First-principles data

germanium (100) surface (2×1) whose dimers each carry one hydrogen atom and one OH group, with all the groups on the same side of the row, I atom (bonded to Ge of the surface) of reacted SiH2I2 (split into H3IO2Si (with H2O2 from the slab, with no bond to the surface), H (on Ge) and I (on Ge)), surface concentration Γ = 0.78 nm⁻² | PBEsol ΔSCF on r2SCAN+rVV10 geometries (remark: not checked against measurements; other products may be lower) | core-level I 3d5/2 binding-energy shift (relative to I bonded to Si in gaseous SiH2I2): -2.33 eV
hydroxylated (-111) face of monoclinic-phase HfO2 bearing 2.3 terminal and 2.3 bridging OH groups per square nanometer, I atom (bonded to Ti) of intact adsorbed TiI4, surface concentration Γ = 0.76 nm⁻² | r2SCAN ΔSCF on r2SCAN+rVV10 geometries (remark: not checked against measurements; a bond of the surface opens) | core-level I 3d5/2 binding-energy shift (relative to I bonded to Ti in gaseous titanium tetraiodide): -1.59 eV | initial-state part of the I 3d5/2 shift (relative to I bonded to Ti in gaseous titanium tetraiodide): -0.66 eV | final-state (screening) part of the I 3d5/2 shift (relative to I bonded to Ti in gaseous titanium tetraiodide): -0.93 eV